1. A15 V3Ir (Pm-3n), Au substituting for Ir, 1 in 8: r²SCAN density of states within about 0.4 eV of the Fermi level 0.814 states/eV per atom
2. ZnIr₂Sr (R3̄m), iron atom occupying an iridium lattice site (Fe(Ir)), 1 out of 16: PBEsol density of states within about 0.4 eV of the Fermi level 0.659 states/eV per atom, spin polarisation near the Fermi level -5.03 %, net spin moment of the cell 2.36 μB, largest spin moment on one atom 2.300 μB
3. Al₃CoSc₂ (P6₃/mmc), neutral cobalt antisite on the scandium site (Co(Sc)), 36-site supercell: HSE12s (remark: doubtful: the cells may be in different spin or electronic states, so their differences needn't come from the stated change) density of states within about 0.4 eV of the Fermi level 0.426 states/eV per atom
4. FeMnSi₂ (Fm3̄m), antimony atom occupying a silicon lattice site (Sb(Si)), 1 out of 16: HSE06 density of states within about 0.4 eV of the Fermi level 0.365 states/eV per atom
5. La₆CN₂O₃ (C2/m), neutral lanthanum interstitial (Laᵢ), 36-site supercell: HSE12s density of states within about 0.4 eV of the Fermi level 0.260 states/eV per atom
6. ZrTa4C5 (I4/mmm), W substituting for Ta (site 2 of 2), 1 in 20: HSE06 density of states within about 0.4 eV of the Fermi level 0.244 states/eV per atom
7. GaBPSb (Cm): LDA density of states within about 0.4 eV of the Fermi level 0.072 states/eV per atom
8. W₃NbS₃Se₅ (Pm): MS-PBEl density of states within about 0.4 eV of the Fermi level 0.253 states/eV per atom
9. Ir3Si (I4/mcm), Cd substituting for Ir (12-fold site), 4.17% Cd: r2SCAN+D3(BJ) density of states within about 0.4 eV of the Fermi level 0.467 states/eV per atom
10. NbCrN (P4/nmm): HSE12 density of states within about 0.4 eV of the Fermi level 0.280 states/eV per atom
11. In₄Au₃Sb₂ (P3m1), neutral indium interstitial (Inᵢ), 36-site supercell: r²SCAN density of states within about 0.4 eV of the Fermi level 0.315 states/eV per atom
12. Pt₄Y₂Ge₃Si (P4̄m2), neutral interstitial hydrogen atom (Hᵢ), 30-site supercell: HSE06 density of states within about 0.4 eV of the Fermi level 0.301 states/eV per atom